Simulation summary

Compound	Symmetry	System	Theory	Remark	Result
Ag8Sn	I4/mmm, no. 139	Cu-on-Ag substitution (next to 10 Ag and 2 Sn), 1 in 24	PBEsol	-	density of electronic states g(E) within roughly 0.4 eV on either side of the Fermi level 0.273 states/eV per atom
Y6BiSe5	C2/m, no. 12	S-on-Se substitution (site 2 of 3), 1 in 15	PBEsol	-	density of electronic states g(E) within roughly 0.4 eV on either side of the Fermi level 0.462 states/eV per atom
Mg3Zr2	R-3m, no. 166	-	HSE06	-	density of electronic states g(E) within roughly 0.2 eV on either side of the Fermi level 0.437 states/eV per atom
eta-Ti3N2	-	-	LDA	doubtful: it includes the strain energy of another functional's geometry	ΔH_f -1.90 eV atom⁻¹
V	Im-3m, no. 229	Sn substitutional, 1 in 32	WC	-	density of electronic states g(E) within roughly 0.4 eV on either side of the Fermi level 1.496 states/eV per atom
CrPt9Ga2	P4/mmm	Ge substituting for Ga, 1 in 8	r2SCAN+rVV10	doubtful: it includes the strain energy of another functional's geometry	substitution energy E_sub 0.81 eV
η-Ta2N3	-	-	LDA	-	calculated energy band gap 0.00 eV
GaAlN2	Pca21, no. 29	(100) facet, 5.4 Å film	LDA	-	calculated energy band gap 2.23 eV